According to a relaxation time of 10 fs in r2SCAN with spin-orbit coupling, TiSe3 in Cmcm, orthorhombic (temperature: 600, doping: 21) has a maximum n-type power factor at 600 K (τ = 10 fs) of 85.8 μW/(cm K²) and a peak thermoelectric power factor (PF) for holes at 600 K with a constant relaxation time of 10 fs of 19.3 μW/(cm K²).

At the a relaxation time of 10 fs in r2SCAN with spin-orbit coupling level, CsPbSb in Imm2, orthorhombic (temperature: 600, doping: 20) shows a maximum n-type power factor at 600 K (τ = 10 fs) of 58.2 μW/(cm K²) and a peak thermoelectric power factor (PF) for holes at 600 K with a constant relaxation time of 10 fs of 48.3 μW/(cm K²).

At the a relaxation time of 10 fs in r2SCAN with spin-orbit coupling level, Tl3TaSe4 in I-43m (temperature: 600, doping: 21) shows a maximum n-type power factor at 600 K (τ = 10 fs) of 31.7 μW/(cm K²) and a peak thermoelectric power factor (PF) for holes at 600 K with a constant relaxation time of 10 fs of 51.3 μW/(cm K²).

According to a relaxation time of 10 fs in r2SCAN with spin-orbit coupling, Li3AlP2 in P-4m2 (temperature: 600, doping: 20) has a maximum n-type power factor at 600 K (τ = 10 fs) of 48.6 μW/(cm K²) and a peak thermoelectric power factor (PF) for holes at 600 K with a constant relaxation time of 10 fs of 86.8 μW/(cm K²).

According to a relaxation time of 10 fs in r2SCAN, Na2CuSb in Cmcm, orthorhombic (temperature: 600, doping: 19) has a maximum n-type power factor at 600 K (τ = 10 fs) of 24.1 μW/(cm K²) and a peak thermoelectric power factor (PF) for holes at 600 K with a constant relaxation time of 10 fs of 36.6 μW/(cm K²).

At the r2SCAN with spin-orbit coupling level, HgO2 in C2/m shows a maximum n-type power factor at 600 K (τ = 10 fs) of 18.5 μW/(cm K²), a peak thermoelectric power factor (PF) for holes at 600 K with a constant relaxation time of 10 fs of 27.4 μW/(cm K²), an n-type PF_max (best axis, 600 K, τ = 10 fs) of 27.1 μW/(cm K²), a best-axis power factor S²σ at optimal hole doping at 600 K for a relaxation time of 10 fs of 34.0 μW/(cm K²), an inertial (conductivity) effective mass at 600 K with 10²⁰ electrons/cm³ of 0.82 m_e and a hole conductivity effective mass m*_c (p = 10²⁰ cm⁻³, T = 600 K) of 1.01 m_e.

At the a relaxation time of 10 fs in r2SCAN with spin-orbit coupling level, TlAg3TiSe4 in P-43m, cubic shows a maximum n-type power factor at 600 K (τ = 10 fs) of 25.7 μW/(cm K²) and a peak thermoelectric power factor (PF) for holes at 600 K with a constant relaxation time of 10 fs of 41.0 μW/(cm K²).

At the a relaxation time of 10 fs in r2SCAN with spin-orbit coupling level, Li2CuTaSe4 in P-42m (temperature: 600, doping: 20) shows a maximum n-type power factor at 600 K (τ = 10 fs) of 19.3 μW/(cm K²) and a peak thermoelectric power factor (PF) for holes at 600 K with a constant relaxation time of 10 fs of 22.0 μW/(cm K²).

According to a relaxation time of 10 fs in r2SCAN with spin-orbit coupling, berndtite (SnS2) in P-3m1, trigonal (temperature: 600, doping: 20) has a maximum n-type power factor at 600 K (τ = 10 fs) of 51.6 μW/(cm K²) and a peak thermoelectric power factor (PF) for holes at 600 K with a constant relaxation time of 10 fs of 73.7 μW/(cm K²).

At the a relaxation time of 10 fs in r2SCAN with spin-orbit coupling level, KSnAs in P63mc, hexagonal (temperature: 600, doping: 20) shows a maximum n-type power factor at 600 K (τ = 10 fs) of 50.9 μW/(cm K²) and a peak thermoelectric power factor (PF) for holes at 600 K with a constant relaxation time of 10 fs of 14.2 μW/(cm K²).

According to a relaxation time of 10 fs in r2SCAN, KAuTe in Cmcm, orthorhombic (temperature: 600, doping: 20) has a maximum n-type power factor at 600 K (τ = 10 fs) of 14.9 μW/(cm K²) and a peak thermoelectric power factor (PF) for holes at 600 K with a constant relaxation time of 10 fs of 51.1 μW/(cm K²).

According to a relaxation time of 10 fs in r2SCAN with spin-orbit coupling, RbNbCl6 in F-43m (temperature: 600, doping: 21) has a maximum n-type power factor at 600 K (τ = 10 fs) of 30.5 μW/(cm K²) and a peak thermoelectric power factor (PF) for holes at 600 K with a constant relaxation time of 10 fs of 40.2 μW/(cm K²).